DFT results

With HSE06, we obtain for Ta6C (P-31m) (remark: without LO-TO splitting) a highest Γ-point phonon frequency of 739 cm⁻¹.

With PBEsol, we obtain for RaSrCaFeSe6 (F-43m) (remark: without LO-TO splitting) a highest Γ-point phonon frequency of 268 cm⁻¹.

With PET-OMat-S (machine-learned potential), we obtain for RbCd2Zn2As3 (P-4m2) (remark: without LO-TO splitting) a highest Γ-point phonon frequency of 189 cm⁻¹.

Calculations on ZnHgSSe (P3m1) (biaxial ε_∥ = -1.5%, (10-10) plane) with vdW-DF-C09 (remark: without LO-TO splitting) yield a highest Γ-point phonon frequency of 323 cm⁻¹.